First-principles data

Task: estimate the r2SCAN+rVV10 result for tetragonal La2PbS4 (I-42d).
Answer: ρ 6.03 g/cc, energy relative to competing phases 4 meV per atom and energy of cohesion 5.39 eV per atom

Q: What does the study of adsorption in HSE06 (starting from r2SCAN's structures) give for an orthorhombic LiP3Si2(100) slab (Cmc21) (slab: large) (remark: at this coverage)?
A: The HSE06-calculated hydrogen adsorption energy ΔE_H is 0.35 eV.

Q: What does r2SCAN+rVV10 give for AgIn3As2Te2 (P-4m2)?
A: The elongation of the Wulff shape is 1, the flatness of the Wulff polyhedron is 1.72, the relative area of the most exposed facet family in the Wulff construction is 37 %, the average surface energy of the equilibrium crystal shape is 0.48 J/m², the E_f of a 5 nm nanoparticle is -0.208 eV per atom and the sphericity of the Wulff shape is 0.88.

Task: estimate the r2SCAN meta-GGA result for cubic Ba3CaO12Ti4 (Im-3m).
Answer: K_0 184 GPa

Task: estimate the r2SCAN meta-GGA result for a monoclinic CsO5Ti2Tl(111) slab (Cm).
Answer: specific surface energy 0.44 J/m²

Task: estimate the an estimate of Ce³⁺'s light (r2SCAN+U ΔSCF and a learned potential's force constants, scaled to measurement) result for Y2Si3O3N4 (P-421m).
Answer: predicted energy of the 5d–4f luminescence of Ce³⁺ 2.60 eV

Q: What does r2SCAN+rVV10 give for monoclinic SiTa2Te4 (P21/c)?
A: The ρ is 8.30 g/cc, the energy relative to competing phases is -22 meV per atom and the energy of cohesion is 4.95 eV per atom.

Task: estimate the r2SCAN+rVV10 result for orthorhombic Cs2Se4TiZn (Fddd).
Answer: V/N 33.1 Å^3/atom

Q: What does r2SCAN+U give for monoclinic CoMo11O48Sr12 (C2) (remark: the magnetic order is undecided)?
A: The net magnetization is 0.04 Bohr magnetons per atom.

Q: What does r2SCAN meta-GGA give for trigonal CNbTi (P3m1)?
A: The E_f is -0.63 eV per atom.

Q: What does r2SCAN meta-GGA give for a neutral Co vacancy in orthorhombic CoRuTc2 (Cmcm)?
A: The total magnetic moment change ΔM upon vacancy formation is 0.00 μB.

Task: estimate the r2SCAN meta-GGA result for an orthorhombic CSiTi3(130) slab (Cmcm) (remark: on (130), with the saddle 0.40 eV below the gas).
Answer: r2SCAN activation energy for H2 dissociation from the gas phase 0 eV